First-principles data

The reaction O-H* + HfCl4 → O-HfCl3* + HCl at a full inhibitor layer of acetic acid (bound by AcOH + OH* → C2H3O2* + H2O; 3.4 per nm²), less one molecule per cell, on a-SiO2 (4.1 OH/nm²) (1.45 nm² cell) was studied in r²SCAN+rVV10 (remark: one patch of a glass that a learned potential made; the slab has a lower form), where its length of the reacting H–Cl bond in the transition-state structure equals 1.36 Å, its length of the reacting Hf–O bond in the transition-state structure equals 2.08 Å, its length of the reacting O–H bond in the transition-state structure equals 1.53 Å and its length of the reacting Hf–Cl bond in the transition-state structure equals 2.90 Å.